{"compound": "CdSeO4", "space_group": "Pmn21", "method": "r2SCAN", "elastic constant (C44) [GPa]": 37.2, "elastic constant (C55) [GPa]": 20.7, "elastic constant (C66) [GPa]": 19.6}
{"compound": "Cu3Mn", "space_group": "Pm-3m", "system": "600 K", "method": "r2SCAN", "cubic forces at classical thermal displacements percent of harmonic": 26, "four phonon percent of heat carrying phonons scattering": 22, "tunnelling percent of conductivity": 9}